Computed values

trigonal Se, +0.8% biaxial strain parallel to (10-10) by vdW-DF-cx => E_strain 0.620 meV atom⁻¹, average in-plane stress (σ_xx + σ_yy)/2 (tensile > 0) 0.547 GPa
trigonal Ga5AlN6 [P31m], +2% uniaxial strain parallel to [11-20] by PET-OMat-S (machine-learned potential) => E_strain 4.401 meV atom⁻¹, uniaxial stress (tension positive) 6.002 GPa
rhombohedral BiSbS3 [R3m], +3% uniaxial strain parallel to [1-100] by PBE+D3(BJ) => E_strain 4.862 meV atom⁻¹, uniaxial stress (tension positive) 2.201 GPa
orthorhombic ZnGaAlO4 [Imma], +3% biaxial strain parallel to (100) by PET-OMat-S+D3(BJ) (machine-learned potential) => E_strain 20.68 meV atom⁻¹, average in-plane stress (σ_xx + σ_yy)/2 (tensile > 0) 10.50 GPa
monoclinic In4Ga2P3Sb3 [Cm], +1.6% equibiaxial strain in (001), other strain components zero by DFT-LDA => E_strain 5.700 meV atom⁻¹, average in-plane stress (σ_xx + σ_yy)/2 (tensile > 0) 2.019 GPa
monoclinic Pb6SSe3Te2 [Pm], [001] axis strained by +3%, remaining dimensions unchanged by DFT (PBEsol) => E_strain 5.737 meV atom⁻¹, uniaxial stress (tension positive) 2.063 GPa
Cd4S3Se [Amm2], +3% uniaxial strain along [010], other dimensions held by AM05 => E_strain 6.333 meV atom⁻¹, uniaxial stress (tension positive) 2.582 GPa
trigonal NbMoN2 [P-3m1], +4.5% shear deformation between [1-100] and [0001] by PET-MAD-S 1.6 (machine-learned potential) => E_strain 17.39 meV atom⁻¹, shear component of the stress tensor 12.02 GPa
orthorhombic TiSi [Cmmm], -4.5% biaxial strain parallel to (001) by PET-OMAD-S (machine-learned potential) => E_strain 47.01 meV atom⁻¹, average in-plane stress (σ_xx + σ_yy)/2 (tensile > 0) -11.85 GPa
cubic Hf3GeO8 [P-43m], -2% biaxial strain parallel to (111) by SevenNet-l3i5 (machine-learned potential) => E_strain 8.158 meV atom⁻¹, average in-plane stress (σ_xx + σ_yy)/2 (tensile > 0) -6.036 GPa
tetragonal Ba2ScGaO4F2 [I4/mmm], +0.5% biaxial strain parallel to (110) by DFT-LDA => E_strain 0.375 meV atom⁻¹, average in-plane stress (σ_xx + σ_yy)/2 (tensile > 0) 1.160 GPa
B2 AlNi, +4.5% biaxial strain parallel to (111) by EAM (force field) => E_strain 45.86 meV atom⁻¹, average in-plane stress (σ_xx + σ_yy)/2 (tensile > 0) 13.20 GPa
tetragonal KLaTi2O6 [P4/mmm], +2.4% biaxial strain parallel to (001) by DFT (PBEsol) (remark: doubtful) => E_strain 13.32 meV atom⁻¹
orthorhombic ZrWS2 [Pmm2], -3% uniaxial strain parallel to [010] by rev-vdW-DF2 (remark: doubtful) => E_strain 11.49 meV atom⁻¹
hcp Ru [P63/mmc], -3% biaxial strain parallel to (10-10) by GFN1-xTB (tight binding) => E_strain 41.47 meV atom⁻¹, average in-plane stress (σ_xx + σ_yy)/2 (tensile > 0) -17.41 GPa
rock salt ScS [Fm-3m], +3% biaxial strain parallel to (111) by PET-OMat-S (machine-learned potential) => E_strain 10.73 meV atom⁻¹, average in-plane stress (σ_xx + σ_yy)/2 (tensile > 0) 3.428 GPa